First-principles data

HfO₂ [Pca2₁, no. 29], Mg-Si pair (Mg_Hf–Si_Hf), charge -1, spin 1/2, about C1 symmetry, nucleus: Hf with 7 O at 2.05 to 2.32 Å, 3.45 Å from the atom with the most spin by DD-PBE0 on HSE06 geometries (remark: this charge is never the stable one; the electron may be partly the host's own; the isotropic part lacks core polarization) -> ¹⁷⁷Hf Fermi contact hyperfine interaction -5.69 MHz, dipolar ¹⁷⁷Hf hyperfine coupling constant T (A∥ = a_iso + 2T) 0.16 MHz